Computed values

compound & symmetry & system & theory & remark & result & observed \\
\hline
tetragonal Fe₂MnSnN & P4/mmm, tetragonal & tin-site gallium, with 25% gallium & HSE06 hybrid DFT & doubtful & M_tot per cell 28.76 Bohr magnetons & - \\
monoclinic Sn₂GeTeSe₃ & Cm, monoclinic & - & DFT-LDA & - & volume 26 Å^3/atom & - \\
BaRh2GaAs & I4mm & Hg substituting for Ga, 1 in 5 & r2SCAN+SOC & - & electronic DOS in a window of about ±0.4 eV centered on the Fermi energy 0.314 states/eV per atom & - \\
rhombohedral BaAu₆Si₈ & R-3, rhombohedral & - & r2SCAN meta-GGA & - & electronic DOS in a window of about ±0.4 eV centered on the Fermi energy 0.339 states/eV per atom & - \\
tetragonal Ir₅Pt(110) surface & P4/mmm, tetragonal & 7.7 Å thick & HISS & - & WF 5.9 eV & - \\
tetragonal Ba₂Rh(101) surface & P4₂/mnm, tetragonal & 7.7 Å thick & DFT (PBEsol) & - & surface formation energy 0.5 J/m² & - \\
trigonal CoPt₂Ni₃ & P3m1, trigonal & - & r2SCAN meta-GGA & - & second-order elastic constant C13 124.8 GPa; second-order elastic constant C33 357.7 GPa; second-order elastic constant C44 72.72 GPa; maximum site-projected spin moment 2.078 Bohr magnetons; Poisson's ratio (Hill) 0.310; vL (polycrystal) 5.008 km s⁻¹ & - \\
In5GaSe4S2 & P3m1 & Cl substituting for S (site 2 of 2), 1 in 6 & DFT-LDA & doubtful: it includes the strain energy of another functional's geometry & ΔE_sub 0.6 eV & - \\
Y₃Zn₂Ga & - & film with its surfaces parallel to the (110) planes, ca. 8 Å thick, outermost gallium exchanged for indium & r2SCAN meta-GGA & - & WF 3.8 eV & - \\
ZrAuGa & P63mc & (11-20) surface, 6.5 Å film & r2SCAN+SOC & doubtful: it includes the strain energy of another functional's geometry & surface formation energy 1.9 J/m² & - \\
monoclinic BaAg₃Sb₂(110) surface & C2/m, monoclinic & 13.2 Å thick & mBEEF & doubtful: it includes the strain energy of another functional's geometry & surface formation energy 0.5 J/m² & - \\
VW & Imma & (001) surface, 17.4 Å film & mBEEF & - & electronic DOS in a window of about ±0.2 eV centered on the Fermi energy 0.865 states/eV per atom & - \\
cubic Sc₂IrAl & Fm-3m, cubic & neutral missing iridium atom, supercell size: 32 atoms, reference: pure elements & HSE06 hybrid DFT & doubtful: it includes the strain energy of another functional's geometry & defect formation enthalpy ΔHf 3.3 eV & - \\
tetragonal ScAgAs₂(100) surface & P4/nmm, tetragonal & 9.6 Å thick & r2SCAN+SOC & doubtful: it includes the strain energy of another functional's geometry & surface formation energy 1.1 J/m² & - \\
orthorhombic Ag₄Cu(100) surface & Cmcm, orthorhombic & 5.9 Å thick & HSE06 hybrid DFT & - & computed energy gap 0.0 eV & - \\
rhombohedral InGa₃Se₃S & R3m, rhombohedral & gallium-site aluminum (next to 1 Ga and 3 S), substitution level 1/12 & HSE12s & - & computed widest DOS gap near the Fermi level EF 1.773 eV; computed E_gap (HOMO-LUMO) 1.773 eV & - \\
cubic Ca₆MoO₈ & Fm-3m, cubic & neutral hydrogen interstitial, supercell size: 30 atoms, reference: pure elements & DFT-LDA & doubtful: it includes the strain energy of another functional's geometry & defect formation enthalpy ΔHf 1.1 eV & - \\
triclinic In₂Al₂AsSb₃ & P1, triclinic & - & v2-sregTM & - & computed widest DOS gap near the Fermi level EF 0.448 eV; computed E_gap (HOMO-LUMO) 0.448 eV & - \\
hexagonal Sr₂NiZn₂P₃ & P6₃/mmc, hexagonal & strontium-site zirconium, substitution level 1/12 & DFT (PBEsol) & doubtful & M_tot per cell 0.000 Bohr magnetons; maximum site-projected spin moment 0.000 Bohr magnetons & - \\
monoclinic Sn₃Se₄(110) surface & C2/m, monoclinic & 11.5 Å thick & DFT (PBEsol) & - & electronic DOS in a window of about ±0.2 eV centered on the Fermi energy 0.216 states/eV per atom & - \\
tetragonal Y₄IrAg₃(110) surface & P4/mmm, tetragonal & 12.4 Å thick & r2SCAN+rVV10 & - & WF 3.5 eV & - \\
cubic Y₄Sb₃Bi & Pm-3m, cubic & neutral bismuth self-interstitial, supercell size: 32 atoms, reference: pure elements & DFT (PBEsol) & - & defect formation enthalpy ΔHf 4.2 eV & - \\
trigonal Ta₂CrSe₄Te₂ & P3m1, trigonal & tantalum-site indium (site 1 of 2), substitution level 1/8 & r2SCAN+rVV10 & - & maximum site-projected spin moment 2.930 Bohr magnetons & - \\
monoclinic Tl₂CuAsO₄ & P2₁, monoclinic & - & DFT (PBEsol) & - & lattice constant a 6.195 angstrom; lattice constant b 5.239 angstrom; lattice parameter c 8.539 angstrom & - \\
LiScTl2F6 & Fm-3m & neutral Tl vacancy, 40-atom cell & DFT (PBEsol) & doubtful & M_tot per cell 0.119 Bohr magnetons; maximum site-projected spin moment 0.020 Bohr magnetons & - \\
FeGaAl & I4mm & neutral Al-on-Fe antisite, 27-atom cell & r2SCAN meta-GGA & doubtful & average displacement of first-nearest-neighbor atoms away from the defect site 0.069 angstrom; maximum host-atom displacement Δr_max 0.073 angstrom & - \\
tetragonal HfNbSn(001) surface & I4/mmm, tetragonal & 7.6 Å thick & BEEF-vdW & - & computed energy gap 0.0 eV & - \\
CoNi3Cu2 & P4mm & (110) surface, 7.0 Å film & DFT-LDA & doubtful & degree of spin polarisation around EF -66.54 % & - \\
monoclinic Hg₅SSeTe₃ & Cm, monoclinic & tellurium-site arsenic (site 3 of 3), substitution level 1/9 & DFT (PBEsol) & - & computed E_gap (HOMO-LUMO) 0.000 eV & - \\
Co3N & P6322 & - & PBEsol+DMFT & - & maximum long-time d-shell magnetic moment in the paramagnetic phase 0.517 Bohr magnetons; maximum instantaneous local moment of a d shell 1.554 Bohr magnetons & - \\
AlB₂ (aluminium diboride) & - & film with its surfaces parallel to the (10-11) planes, ca. 10 Å thick, outermost aluminum exchanged for manganese & HSE06 hybrid DFT & - & magnetization M 0.5 μB per atom & - \\
akimotoite (MgSiO3) & R-3 & Sn substituting for Si, 1 in 14 & DD-RSH-CAM & - & computed widest DOS gap near the Fermi level EF 9.629 eV; computed E_gap (HOMO-LUMO) 9.629 eV & undoped MgSiO3 (enstatite, Pbca): band gap 8.8 eV (300 K, normal-incidence specular reflectance) \\